Calculated properties

The recoil ejection of Mo from the surface of initially bare Mo(100), then modified (added N: 7.6 per nm²) (kick along the outward normal to the Mo atom, which has 9 Mo-Mo and 4 Mo-N bonds to the surface and lies 0.35 Å below the highest atom, 0.79 nm² cell at 0 K) was studied in r2SCAN molecular dynamics (remark: not checked against measurements), where its estimated outward kinetic energy E$_k$ retained by the molybdenum atom after ejection by a recoil of 7.991 eV equals 0.43 eV and its estimated outward kinetic energy E$_k$ retained by the molybdenum atom after ejection by a recoil of 10.84 eV equals 3.45 eV.